According to r2SCAN with HSE06 band edges, the point defect Ni_Zn in ZnV2O6 (Pbcn) (in the growth limit that most favours this defect) has a defect formation enthalpy with the Fermi energy at midgap of -0.02 eV.